Calculations on CsIrWO6 (Imma) with r2SCAN yield an electronic density of states at the Fermi level N(EF) of 0.33 per eV per atom.

Calculations on LuNiGe3 (Cmmm) with r2SCAN yield a magnitude of CQ(Ni) of 11.9 MHz and a highest nuclear quadrupole resonance frequency of nickel of 6.01 MHz.

With r2SCAN, we obtain for Zr2CoNi (P-1) a number of electrons in occupied 4d states per Zr atom of 3.2, a centre of gravity of the occupied Zr 4d states with respect to the Fermi energy of -2.24 eV, a number of electrons in occupied 3d states per Co atom of 7.9, a centre of gravity of the occupied Co 3d states with respect to the Fermi energy of -1.94 eV, a number of electrons in occupied 3d states per Ni atom of 8.8 and a centre of gravity of the occupied Ni 3d states with respect to the Fermi energy of -2.29 eV.

Calculations on Fe2NbIn (P4/mmm) with r2SCAN yield a ρλ along the worst axis of 26.9 ×10⁻¹⁶ Ω m².